Crystal, Symmetry, Case, Method, Remark, Result
orthorhombic CrB(0 0 1) slab, -, 5.8 Å slab, GGA-PBE, doubtful, E_surf 3.94 J/m^2
CaCN2(11-20) slab, #166, 7.4 Å slab, DFT-LDA, -, electron affinity 1.51 eV